Calculated properties

At the rev-vdW-DF2 level, the reaction SiH4* → SiH3* + H* on Mo(321) precovered with 5.4 Si per nm² (1.11 nm² cell) (remark: not checked against measurements; an adsorbed state may be short-lived; it may split as it lands) shows a reaction energy (each species adsorbed separately) of -0.98 eV.

At the PBE0-D3(BJ) on r²SCAN+rVV10 geometries level, the reaction B-O + HBr → B-Br + H-O of one molecule with one B-O bond in BPSG oxide with atomic ratios B/Si = 3/14 and P/Si = 2/14 (simulation cell Si₂₈B₆P₄O₇₅) (at one 1.35 Å bond selected for low product energy, attacked B coordinated by 3 O, leaving O by 1 B and 1 Si, B–O–Si angle 134°) (remark: the same calculation in r2SCAN+rVV10 missed its lab check on reaction energies; the glass is a bond-switching model; the attacked bond doesn't fully break) shows a reaction energy (from the free gas and the empty glass, negative if favourable) of -0.36 eV.

According to RPBE//rev-vdW-DF2, the reaction AlH(CH3)2* → AlH(CH3)* + CH3* on Al/Ni-terminated NiAl(110) precovered with 22.4 Ni per nm² (0.94 nm² cell) (remark: this method puts whole depositions too far uphill; the surface itself rearranges; the program warned about an electronic state; the layer rearranges into a higher form than its reference, and a lower one may exist; an adsorbed state may be short-lived; it may split as it lands; the layer rearranges into a lower form than its reference) has a reaction energy (each species adsorbed separately) of 0.08 eV.

At the ωB97M-V//r²SCAN+rVV10 level, the ligand transfer F* + Al(CH3)3 → CH3* + AlF(CH3)2, which hands CH3 to the added Al atom (originally bonded to 5 F; already with 2 CH3 in place of as many F) on α-AlF3(01-12) with one added AlF3 unit (1.92 nm² cell) (remark: not checked against measurements; other bonds change too) shows a reaction energy (from the separated reactants to the adsorbed products, before desorption) of -1.11 eV.

According to rev-vdW-DF2//r²SCAN+rVV10, the etch step (*N)2(*NH)Si(OH) + H2O(g) → (*N)2Si(OH)2···*NH2 (H2O adding across the Si-N back bond (to *NH)) on amorphous Si3N4 with 4.3 NH2 and 4.3 NH per nm² (at the Si that starts bonded to O at 1.64, N at 1.71, N at 1.79 and N at 1.86 Å, 1.16 nm² cell) (remark: not checked against measurements; its edge-sharing tetrahedra may be unusually reactive; one patch of a glass that a learned potential made; one site of one small amorphous model; other bonds change too; the surface is metastable, as it has a lower form) has a reaction energy (from the separated reactants to the product) of -0.99 eV.

According to RPBE//r²SCAN+rVV10, the reaction (O)2Al(OiPr)* + H2O → (O)2Al(OH)* + iPrOH (co-reactant's ligand exchange; following O-H* + AlMe2(OiPr) → O-AlMe(OiPr)* + CH4 and then O-H* + O-AlMe(OiPr)* → (O)2Al(OiPr)* + CH4; the grafted Al is bonded to two O, one OH and one Si of the surface) on amorphous SiO₂ with 4.1 × 10¹⁴ OH groups/cm² (1.45 nm² supercell) (remark: not checked against measurements; one patch of a glass that a learned potential made) has a reaction energy (from the separated reactants to the separated products) of -0.10 eV, a reaction energy (from the separated reactants to the separated products, at the best site found) of -0.14 eV, a reaction energy (from the separated reactants to the adsorbed products, before desorption) of -1.01 eV and a desorption energy of the gaseous product of 0.91 eV.

According to optB88-vdW//rev-vdW-DF2, the reaction Al(CH3CH(CH2)CH3)3Cl* + ZrCp2Cl* → Zr(CH3CH(CH2)CH3)Cp2Cl* + Al(CH3CH(CH2)CH3)2Cl* on Al-terminated D023-ZrAl3(110) (remark: this method puts whole depositions too far uphill) has a reaction energy (each species adsorbed separately) of 0.33 eV.

According to rev-vdW-DF2, adsorbed CHCHCH → adsorbed CHCHC + adsorbed H on θ-CuAl₂(101) with Al/Cu termination (remark: not checked against measurements; the surface itself rearranges) has a reaction energy (each species adsorbed separately) of 0.17 eV.

At the RPBE//r²SCAN+rVV10 level, the etch step *NH2 + *NH → *N + NH3(g) (NH3 forming from NH2 and a neighbouring NH; once the site has reacted with 3 HCl) on bare β-Mo2N(001) (1.44 nm² cell) (remark: not checked against measurements; its electronic state is in doubt; other bonds change too; r2SCAN+rVV10's magnetism here may be an artefact; the initial surface may have a lower form; the surface is metastable, as it has a lower form) shows a reaction energy (to the separated products, at the best site found) of 0.76 eV.

At the r²SCAN+rVV10//rev-vdW-DF2 level, the reaction Hf(N(CH3)2)3(NH3)* → Hf(HN(CH3)2)(N(CH3)2)2(NH2)* on Hf/N-terminated HfN(100) (remark: this method puts whole depositions too far uphill) shows a reaction energy (each species adsorbed separately) of -0.76 eV.

At the rev-vdW-DF2//r²SCAN+rVV10 level, the etch step *TaBr4 + *Br → TaBr5(g) (the Ta is an adatom, and takes Br from the terrace) on Ta(110) at a terrace loading of 0.8 Br/nm² (1.23 nm² surface cell) (remark: not checked against measurements; its electronic state is in doubt) shows a reaction energy (to the adsorbed product in its lowest form found) of 0.73 eV and a desorption energy of the gaseous product (from its lowest adsorbed form found) of 5.68 eV.

According to RPBE//rev-vdW-DF2, the elementary step Al(CH₃)Cl* → AlCl* + CH₃* over Al/Cu-terminated η2-CuAl(001) with lattice axes ordered b < c < a (remark: this method puts whole depositions too far uphill) has a reaction energy (each species adsorbed separately) of 0.16 eV.

According to r²SCAN+rVV10//rev-vdW-DF2, iodine transfer from adsorbed SiFI to the Si-terminated HfSi(210) surface (b < c < a setting) to form adsorbed SiF (remark: not checked against measurements) has a reaction energy (each species adsorbed separately) of 0.06 eV.

At the optB88-vdW//rev-vdW-DF2 level, Ni(CH₂CHCH₂)₂* + H* → Ni(CH₂CHCH₂)* + CH₃CHCH₂* on NiSi(010) (axes b < a < c) with mixed Ni/Si termination (remark: this method puts whole depositions too far uphill) shows a reaction energy (each species adsorbed separately) of -1.31 eV.

According to rev-vdW-DF2, chlorine transfer to the surface (SiH₃Cl* → SiH₃* + Cl*) on Si-terminated TaSi₂(101̄2) with an initial Si adatom density of 11.8 nm⁻² (surface cell area 1.53 nm²) (remark: not checked against measurements) has a reaction energy (each species adsorbed separately) of -1.08 eV.

According to rev-vdW-DF2//r²SCAN+rVV10, the etch step (*Ge)2(*GeH)Ge• + PF5(g) → (*Ge)2(*GeH)GeF + PF4(g) (the dangling bond taking F from PF5) on Ge(100)-(2×1), with one H on each dimer atom (1.28 nm² cell) (remark: not checked against measurements; other bonds change too) has a reaction energy (from the separated reactants to the separated products) of 0.59 eV, a reaction energy (from the separated reactants to the adsorbed products, before desorption) of -0.15 eV and a desorption energy of the gaseous product of 0.74 eV.